Simulation summary

I/Si(111), coverage 1.3 I nm⁻², adsorbed on the clean 2×2 adatom/rest-atom reconstruction, reaction 1/2 I2(g) → I(surface), 1.53 nm² cell | r2SCAN+rVV10 (remark: this method missed its lab check on metals; a rebuilt layer, which a real surface needn't reach) | mean reaction energy between zero coverage and this coverage: -2.14 eV